[DFT (r2SCAN)] Li4MgRhO6 [C2]: calculated band-gap energy = 0.64 eV
[DFT (r2SCAN)] orthorhombic GdOs2B2 (gadolinium osmium boride) [Fddd, #70]: bulk modulus = 209 GPa
[hybrid DFT (HSE06)] rhombohedral KBrF6 (potassium hexafluorobromate(V)) [R-3m, #166]: calculated band-gap energy = 4.97 eV
[DFT (r2SCAN)] tetragonal CsTlSr2Cl6 (cesium thallium strontium chloride) [I4/mmm, #139]: calculated band-gap energy = 3.81 eV
[DFT-PBE] Ag2Mn3O8 [C2/m]: enthalpy of formation = -1.18 eV/atom
[hybrid DFT (HSE06)] HgReCl6 [R3]: calculated smallest valence-to-conduction band separation at the same k-point = 2.53 eV
[DFT-PBE] cubic CeEuAl2O6 (cerium europium aluminum oxide) [Fm-3m, #225]: maximum atomic magnetic moment μ_max = 6.36 μ_B, magnetization = 0.76 T, magnitude of the spin polarization at the Fermi level = 100 %, lowest energy among non-FM spin configurations, referenced to FM = 24 meV per magnetic atom
[r2SCAN+rVV10] cubic LiCdSb (lithium cadmium antimonide) [F-43m, #216]: average volume per atom = 23.9 A^3/atom
[r2SCAN+rVV10] monoclinic V2O5 (divanadium pentoxide) [P2_1/m, #11]: calculated band-gap energy = 1.77 eV [measured: V2O5 (Pmmn): band gap = 2.24 eV (single crystal, semiconducting state)]
[r2SCAN+rVV10] NaH2P3O6F6 [Cmc21]: average volume per atom = 14.4 A^3/atom
[r2SCAN+D4] cubic SCl5F [P-43m, #215]: average volume per atom = 28.8 A^3/atom
[DFT (r2SCAN)] tetragonal LiMn2Ir4Si2 (lithium manganese iridium silicide) [I4/mmm, #139]: enthalpy of formation = -0.52 eV/atom
[DFT-PBE] Cs2AgCrS4 [I-4]: enthalpy of formation = -0.76 eV/atom
[DFT (r2SCAN)] Ta3Re3Si2B [P-62m]: enthalpy of formation = -0.61 eV/atom
[hybrid DFT (HSE06)] trigonal ZnPb3Si5O14 [P321, #150]: calculated band-gap energy = 4.31 eV
[DFT (r2SCAN)] Sc4In2TeO12 [P1]: shear modulus μ = 77 GPa, tensile modulus = 201 GPa
[DFT (r2SCAN)] monoclinic KLa2CuS4 (potassium lanthanum copper sulfide) [C2/m, #12]: magnetization M = 0.00 Bohr magnetons per atom
[r2SCAN+rVV10] Mn3Sb2 [P42/mcm]: magnetization M = 0.00 Bohr magnetons per atom
[r2SCAN+rVV10] monoclinic Cs2P4S11 [C2, #5]: magnetization M = 0.00 Bohr magnetons per atom
[r2SCAN+U] FeB2O4 [P-1]: maximum atomic magnetic moment μ_max = 3.48 μ_B, magnetization = 0.00 T, lowest energy among non-FM spin configurations, referenced to FM = -14 meV per magnetic atom
[DFT-PBE] tetragonal Ag2Cu2O3 (silver copper oxide) [I4_1/amd, #141]: mass density = 6.74 g/cm^3, E_hull (compound itself excluded from the hull) = 16 meV per atom, E_coh = 3.42 eV/atom
[r2SCAN+rVV10] cubic Sr2Pb intermetallic [Fm-3m, #225]: shear modulus μ = 17 GPa, tensile modulus = 41.9 GPa
[DFT (r2SCAN)] trigonal AgSbTeO6 [P312, #149]: average volume per atom = 13.8 A^3/atom
[DFT-PBE] Er3O3ICl2 [C2/m]: average volume per atom = 23.6 A^3/atom